When the (11-20) surface of rosiaite (PbSb2O6) (film 5.4 angstroms in thickness) is calculated with HSE06, the valence band maximum below the vacuum level is 8.0 eV. When the (001) surface of diamond cubic Si (Fd-3m) (4.1 Å film, hydrogen-capped) is calculated with PBE, the valence band maximum below the vacuum level is 5.6 eV. When an atomically thin sheet of In2GaSe2S (Cm) (2 layers thick) is calculated with PBE+D3 (remark: doubtful), the valence band maximum below the vacuum level is 5.6 eV. When the (11-20) surface of BaCd2CTe (P3m1) (film 6.6 angstroms in thickness) is calculated with PBE, the valence band maximum below the vacuum level is 4.1 eV. When the (010) surface of InAlN2 (Cm) (6.6 Å film) is calculated with PBEsol, the valence band maximum below the vacuum level is 5.5 eV. When the (11-20) surface of Li4PCl (R-3m) (film 8.4 angstroms in thickness) is calculated with PBE0@PBE, the valence band maximum below the vacuum level is 4.8 eV. When the (11-20) surface of In2AlSb2As (P3m1) (film 6.6 angstroms in thickness) is calculated with HSE03, the valence band maximum below the vacuum level is 5.1 eV. When the (10-10) surface of Cu2InAlO4 (P-3m1) (film 10.6 angstroms in thickness) is calculated with PBEsol, the valence band maximum below the vacuum level is 4.9 eV. When the (100) surface of ZrHfO4 (I-4m2) (film 8.1 angstroms in thickness) is calculated with SCAN, the valence band maximum below the vacuum level is 7.1 eV. When the (100) surface of Sn2SSe (Pmn21) (4.1 Å film) is calculated with PBE, the valence band maximum below the vacuum level is 4.9 eV. We ran HSE06@PBE on an atomically thin sheet of BiSbTe3 (P2/m) (2 layers thick) and found that its valence band maximum below the vacuum level is 4.9 eV. We ran HSE06@PBE on the (010) surface of Ga2Al3P4As (Cm) (film 7.8 angstroms in thickness) and found that its valence band maximum below the vacuum level is 6.0 eV.